Calculated properties

1. amorphous Ga-Zn-O with Ga:Zn = 1:1, O atom (neighbours Zn at 1.89 Å (which has 3 O), Zn at 1.91 Å (3 O), Zn at 1.95 Å (4 O), Zn at 2.13 Å (4 O); 2.73 Å from the defect) at an O vacancy (charge +2; the missing O was bonded to 1 Ga and 2 Zn; nearest metals Ga at 2.3 Å, Zn at 2.4 Å, Zn at 2.9 Å, Ga at 2.9 Å and Ga at 3.1 Å), spectral broadening 1 eV, measured ZnO peak used as the energy calibration standard: r2SCAN with half a core hole (remark: such values missed their lab check; a learned potential made the glass) O K-edge absorption onset at a cross section of 0.25 Mb 531.75 eV, normalized first moment of the O K-edge XAS spectrum over 528–548 eV 538.94 eV, energy position of peak 1 of 2 in the O K-edge X-ray absorption near-edge structure 533.3 eV, energy of the 2nd of 2 peaks in the O K-edge XANES 538.2 eV
2. amorphous phase of In-Ga-Zn-O with 5:1:6 cation stoichiometry, O atom (neighbours Zn at 1.95 Å (which has 4 O), Zn at 1.98 Å (4 O), In at 2.13 Å (5 O), Zn at 2.21 Å (4 O); 2.35 Å from the defect) at an O vacancy (charge +2; the missing O was bonded to 2 In and 2 Zn; nearest metals In at 2.2 Å, Zn at 2.5 Å, Zn at 2.5 Å, Zn at 2.9 Å and Zn at 3.2 Å), spectral broadening 1 eV, measured ZnO peak used as the energy calibration standard: LAK with a full core hole on r2SCAN geometries (remark: such values missed their lab check; a learned potential made the glass; includes a lasting rearrangement of the glass) O K-edge absorption onset at a cross section of 0.25 Mb 531.73 eV, normalized first moment of the O K-edge XAS spectrum over 528–548 eV 538.06 eV, energy position of peak 1 of 2 in the O K-edge X-ray absorption near-edge structure 534.3 eV, energy of the 2nd of 2 peaks in the O K-edge XANES 547.1 eV
3. amorphous phase of In-Ga-Zn-O with 5:1:3 cation stoichiometry, O atom (neighbours Zn at 1.97 Å (which has 4 O), Zn at 1.99 Å (4 O), In at 2.07 Å (5 O), In at 2.20 Å (6 O)), non-defective cell, melt-quench realization 6, spectrum broadened by 1 eV, photon energies calibrated using the experimental ZnO peak: r2SCAN with half a core hole (remark: such values missed their lab check; a learned potential made the glass) O K-edge absorption onset at a cross section of 0.25 Mb 531.94 eV, normalized first moment of the O K-edge XAS spectrum over 528–548 eV 538.65 eV, energy position of peak 1 of 3 in the O K-edge X-ray absorption near-edge structure 535.4 eV, energy of the 2nd of 3 peaks in the O K-edge XANES 537.5 eV, energy of the 3rd of 3 absorption maxima at the oxygen K edge 539.5 eV
4. amorphous Ga-Zn oxide (Ga:Zn = 5:1), O atom (of a hydroxyl; neighbours Ga at 1.90 Å (which has 4 O), Ga at 1.90 Å (4 O); H at 0.969 Å; 0.97 Å from the defect) at interstitial H (charge +1; as a hydroxyl; nearest metals Ga at 2.5 Å, Ga at 2.5 Å, Ga at 2.8 Å, Zn at 3.1 Å and Zn at 3.3 Å), 1 eV broadening, energy scale calibrated to ZnO's measured peak: r2SCAN with half a core hole (remark: such values missed their lab check; a learned potential made the glass) O K-edge absorption onset at a cross section of 0.25 Mb 534.86 eV, normalized first moment of the O K-edge XAS spectrum over 528–548 eV 540.52 eV, energy position of peak 1 of 2 in the O K-edge X-ray absorption near-edge structure 537.3 eV, energy of the 2nd of 2 peaks in the O K-edge XANES 539.6 eV
5. amorphous In-Zn-O with In:Zn = 1:3, O atom (neighbours In at 2.16 Å (which has 5 O), In at 2.21 Å (5 O), In at 2.32 Å (5 O), Zn at 2.48 Å (5 O); 1.65 Å from the defect) at an O vacancy (charge +2; the missing O was bonded to 3 In and 1 Zn; nearest metals In at 2.0 Å, Zn at 2.3 Å, In at 2.4 Å, In at 2.7 Å and In at 3.5 Å), spectral broadening 1 eV, measured ZnO peak used as the energy calibration standard: LAK with a full core hole on r2SCAN geometries (remark: such values missed their lab check; a learned potential made the glass; includes a lasting rearrangement of the glass) O K-edge absorption onset at a cross section of 0.25 Mb 530.82 eV, normalized first moment of the O K-edge XAS spectrum over 528–548 eV 537.50 eV, energy position of peak 1 of 3 in the O K-edge X-ray absorption near-edge structure 532.2 eV, energy of the 2nd of 3 peaks in the O K-edge XANES 534.3 eV, energy of the 3rd of 3 absorption maxima at the oxygen K edge 537.8 eV
6. amorphous Ga-Zn-O with Ga:Zn = 1:2, O atom (neighbours Ga at 1.86 Å (which has 4 O), Ga at 2.01 Å (5 O), Zn at 2.07 Å (4 O), Zn at 2.37 Å (4 O)), non-defective cell, melt-quench realization 3, spectrum broadened by 1 eV, photon energies calibrated using the experimental ZnO peak: r2SCAN with half a core hole (remark: such values missed their lab check; a learned potential made the glass) O K-edge absorption onset at a cross section of 0.25 Mb 532.02 eV, normalized first moment of the O K-edge XAS spectrum over 528–548 eV 538.92 eV, energy position of peak 1 of 2 in the O K-edge X-ray absorption near-edge structure 537.3 eV, energy of the 2nd of 2 peaks in the O K-edge XANES 541.1 eV
7. amorphous phase of In-Ga-Zn-O with 10:1:1 cation stoichiometry, O atom (neighbours Ga at 1.99 Å (which has 5 O), In at 2.10 Å (5 O), In at 2.16 Å (5 O), In at 2.48 Å (6 O)), non-defective cell, melt-quench realization 6, spectrum broadened by 1 eV, photon energies calibrated using the experimental ZnO peak: r2SCAN with half a core hole (remark: such values missed their lab check; a learned potential made the glass) O K-edge absorption onset at a cross section of 0.25 Mb 532.00 eV, normalized first moment of the O K-edge XAS spectrum over 528–548 eV 538.37 eV, energy position of peak 1 of 2 in the O K-edge X-ray absorption near-edge structure 533.9 eV, energy of the 2nd of 2 peaks in the O K-edge XANES 537.0 eV
8. amorphous In-Zn oxide (In:Zn = 1:2), O atom (neighbours Zn at 1.95 Å (which has 4 O), Zn at 1.96 Å (4 O), In at 2.09 Å (5 O), Zn at 2.14 Å (4 O)), defect-free, quenched sample 7, 1 eV broadening, energy scale calibrated to ZnO's measured peak: r2SCAN with half a core hole (remark: such values missed their lab check; a learned potential made the glass) O K-edge absorption onset at a cross section of 0.25 Mb 531.68 eV, normalized first moment of the O K-edge XAS spectrum over 528–548 eV 538.69 eV, energy position of peak 1 of 2 in the O K-edge X-ray absorption near-edge structure 535.2 eV, energy of the 2nd of 2 peaks in the O K-edge XANES 538.7 eV